Simulation summary

Compound & Symmetry & Case & Theory & Remark & Result \\
\hline
Rb$_2$KAlP$_2$ & Ibam, No. 72 & - & HSE06 hybrid DFT & - & theoretical bandgap energy 1.64 eV \\
Mg$_7$Hg$_2$ & P$\bar{3}$m1, No. 164 & (11$\bar{2}$0)-oriented surface & RPBE & on (11−20), O nearest to Mg, H to Hg & activation barrier E$_a$ for dissociating gaseous H$_2$O on the surface, calculated with the RPBE functional 0.16 eV; dissociation barrier of adsorbed H$_2$O (RPBE) 0.53 eV; H$_2$O dissociation TS energy (RPBE) 0.16 eV \\
InRuO$_4$ & P2/c, No. 13 & (110)-oriented surface & r2SCAN meta-GGA & - & specific surface energy 1.29 J m-2 \\
Cs$_2$K$_2$Au & P4/mmm, No. 123 & - & r2SCAN+rVV10 & - & mass per unit volume 2.64 g/cm3; ΔE vs. competing phases 44 meV/atom; cohesive energy E$_c$ 1.53 eV atom⁻¹; D(E$_F$) 0.52 per eV per atom \\
Bi2AsS & R-3m & - & r2SCAN+rVV10 & - & formation energy per atom -0.08 eV atom⁻¹ \\
FeCo$_2$Sn$_4$ & C2/m, No. 12 & - & r2SCANh & the magnetic order is undecided & net magnetization 0.90 Bohr magnetons per atom \\
TaMnPt$_2$ & I4/mmm, No. 139 & (112)-oriented surface & RPBE & - & hydrogen adsorption energy calculated with the RPBE functional -0.45 eV \\
Sc$_{15}$VC$_8$ & P3m1, No. 156 & - & DFT (PBEsol) & - & atomic volume 17.0 Å^3/atom \\
Fe$_3$B$_4$ & Immm, No. 71 & - & r2SCAN meta-GGA & - & net magnetization 0.00 Bohr magnetons per atom \\
diindium pentatelluride & Cc, No. 9 & - & HSE06+D3 & - & theoretical bandgap energy 1.42 eV \\
NaCaTiTaO$_6$ & Pc, No. 7 & - & HSE06 hybrid DFT & - & theoretical bandgap energy 4.09 eV \\
Ti$_2$ZnGa$_3$ & Cmmm, No. 65 & (131)-oriented surface & RPBE & on (131), next to Ti & activation barrier E$_a$ for dissociating gaseous H$_2$O on the surface, calculated with the RPBE functional 0.17 eV; dissociation barrier of adsorbed H$_2$O (RPBE) 0.58 eV; H$_2$O dissociation TS energy (RPBE) 0.171 eV; RPBE dissociative adsorption energy of H$_2$O (adjacent fragments) -0.99 eV \\
Pb3SnTe4 & Pm-3m & - & r2SCAN+rVV10 & - & mass per unit volume 7.72 g/cm3; ΔE vs. competing phases 5 meV/atom; cohesive energy E$_c$ 3.28 eV atom⁻¹ \\
ordered AgGa$_{0.5}$Al$_{0.5}$O$_2$ & P$\bar{3}$m1, No. 164 & point defect V$_{O}^{0}$ & r2SCAN meta-GGA & - & change in net magnetic moment per vacancy 0.00 μB \\
ScRh$_2$Cd & Fm$\bar{3}$m, No. 225 & - & r2SCAN meta-GGA & - & bulk modulus K 156 GPa \\
Mn$_2$Pd$_3$ & I4/mmm, No. 139 & (105)-oriented surface & RPBE & - & RPBE E$_{ads}$(O$_2$, molecular) -1.39 eV \\
Ti$_3$TaN$_4$ & Pm$\bar{3}$m, No. 221 & (100)-oriented surface & the study of adsorption in HSE06 (starting from r2SCAN's structures) & - & E$_{ads}$(H) from HSE06 -0.42 eV; HSE06 adsorption energy of OH -1.243 eV; difference in adsorption energy (H minus OH) at the HSE06 level 0.82 eV \\
Mn$_6$Fe$_7$ & I4/mmm, No. 139 & - & r2SCAN meta-GGA & - & bulk modulus K 107 GPa \\
Li2Pt5Si3 & Cmc21 & (041) surface & r2SCAN meta-GGA & - & specific surface energy 1.28 J m-2 \\
HfTi$_2$C$_3$ & Immm, No. 71 & single niobium impurity atom & r2SCAN meta-GGA & - & dilute heat of solution of Nb -1.94 eV; ΔH$_{sol}$(Nb) at saturation -0.34 eV; change in crystal volume on incorporating a single niobium impurity -2.8 Å3 \\
Au$_2$SnTeS$_2$ & Imm2, No. 44 & (031)-oriented surface & r2SCAN+rVV10 & may be polar & specific surface energy 0.30 J m-2 \\
Gd$_2$MgCo$_2$ & Cmmm, No. 65 & - & r2SCAN meta-GGA & - & net magnetization 2.58 Bohr magnetons per atom \\
Sr$_2$Cu$_6$P$_5$ & I4/mmm, No. 139 & - & DFT (PBEsol) & - & bulk modulus K 105 GPa \\
Sc2CdGe2 & P4/mbm & (100) surface & r2SCAN meta-GGA & - & WF 4.23 eV \\